| compound | space group | system | functional | result |
|---|---|---|---|---|
| NiFe2 | Fm-3m | - | PET-OMat-S (machine-learned potential) | Voigt–Reuss–Hill shear modulus 1.98 GPa; Young's modulus E in the Hill approximation 5.91 GPa; c$_{11}$ 125.2 GPa; c$_{12}$ 119.2 GPa; c$_{44}$ 1.49 GPa; VRH Poisson's ratio 0.492 |
| CuPt-ordered InAlP$_{2}$ | - | -3.6% isotropic strain within the (0001) plane | GGA-PBEsol | relative change in the (0001) interplanar spacing 2.222 % |
| lead oxide PbO | - | 2D sheet, uniaxial ε = +2% along the shortest lattice translation | PBE0@PBE | calculated energy gap 4.47 eV |
| cobalt nickel silicide CoNi$_{3}$Si$_{8}$ | #12 | +2% isotropic strain within the (100) plane | vdW-DF-C09 | DOS within ~0.4 eV of E$_{F}$ 0.230 states/eV per atom; ΔE vs. the undeformed cell 9.797 meV/atom; mean in-plane stress σ$_{∥}$ (positive = tensile) 5.795 GPa |
| C2 Nb1 Si1 | #156 | -1% isotropic strain within the (0001) plane | PET-OMAD-S (machine-learned potential) | ΔE vs. the undeformed cell 2.747 meV/atom; mean in-plane stress σ$_{∥}$ (positive = tensile) -3.662 GPa |
| ScInGa2N4 | Pm | +4.5% uniaxial strain along [100], other dimensions held | HSE | calculated E$_{g}$^dir 2.203 eV |
| Cl2 Cu1 F1 V1 | #12 | at 6 GPa | revTPSS | net magnetization 0.00 μ_B/atom |
| vanadium iron nitride VFeN$_{2}$ | #115 | uniaxially strained by -3% along [100] | r²SCAN | net magnetization 0.75 μ_B/atom |